DFT results

Formula, Space group, Functional, √⟨u_c²⟩ of Mg at 298 K [Å], Square root of the mean-square displacement (MSD) of Mg along an axis normal to c at 298 K [Å], √⟨u_c²⟩ of Cd at 298 K [Å], Square root of the mean-square displacement (MSD) of Cd along an axis normal to c at 298 K [Å], √⟨u_c²⟩ of Zn at 298 K [Å], Square root of the mean-square displacement (MSD) of Zn along an axis normal to c at 298 K [Å]
tetragonal Mg2CdZnO4, No. 121, DFT (r2SCAN), 0.089, 0.083, 0.099, 0.092, 0.087, 0.087